V<sub>2</sub>CN [P3m1], at the lattice parameters of Ta<sub>2</sub>CN / r²SCAN / mean distance to the nearest neighbour: 2.036 Å / mean distance from the V site to its 4 nearest neighbours: 2.066 Å
ordered Sn<sub>0.5</sub>Si<sub>0.5</sub>O<sub>2</sub> [Pmmm] / HISS / computed band gap: 5.4 eV
MgRbAsCl<sub>6</sub> [P312] / PET-OMAD-S (machine-learned potential) / volume: 29 Å³/atom
VNb<sub>2</sub>Ta<sub>2</sub>N<sub>5</sub> [P3m1] / PET-OMAD-S (machine-learned potential) / formation energy: -1.3 eV/atom
Sc3SiTeSe [Imm2] / mBEEF / density of states within about 0.4 eV of the Fermi level: 0.381 states/eV per atom / energy of mixing from Sc3SiSe2 and Sc3SiTe2 in the Immm structure: 20.21 meV/atom
BiBa [P-62m] / AK13 / hole mass (harmonic mean over directions): 0.866 m_e
ordered Ba<sub>0.5</sub>Sr<sub>0.5</sub>Te [R-3m], ε_[11-20] = +1.5%, uniaxial / SG4 (remark: without LO-TO splitting) / highest zone-center phonon: 133 cm-1
ordered GeS<sub>0.75</sub>Se<sub>0.25</sub>Te [P3m1] / r2SCAN+rVV10 / density of states within about 0.4 eV of the Fermi level: 0.606 states/eV per atom
MoZr<sub>2</sub>Si<sub>6</sub> [C222] / PET-OMat-S (machine-learned potential) / bulk modulus: 140 GPa
W4TiN5 [P-6m2] / HSE06 / computed band gap: 0.0 eV
ordered Rb<sub>0.5</sub>Cs<sub>0.5</sub>ZnP [P-3m1] / r²SCAN / formation energy: -0.5 eV/atom
SnZn<sub>6</sub>O<sub>8</sub> [Fm-3m] / optPBE-vdW / elastic constant C44: 69.85 GPa / Poisson's ratio (Hill average): 0.329 / longitudinal speed of sound in a polycrystal: 5.679 km/s / transverse speed of sound in a polycrystal: 2.868 km/s / elastic Debye temperature: 427.4 K